{"formula": "SnSiO4", "sg": "C2", "xc": "DFT (PBEsol)", "average distance from the Sn site to its 4 nearest neighbors [Å]": 1.950}
{"formula": "monoclinic Ge₂SnN₄", "sg": "Pm, No. 6", "xc": "DFT (r2SCAN)", "average distance from the Sn site to its 4 nearest neighbors [Å]": 2.009}
{"formula": "monoclinic SnSi₃", "sg": "P2₁/m, No. 11", "xc": "DFT (r2SCAN)", "average distance from the Sn site to its 4 nearest neighbors [Å]": 2.623}